DFT results

PBE0 predicts that SnTiPb2O6 (Fm-3m, #225) (+2% strain applied along the [110] axis) has a computed energy gap of 4.79 eV. WC gives HfAsI (P3m1, #156) a computed energy gap of 1.15 eV.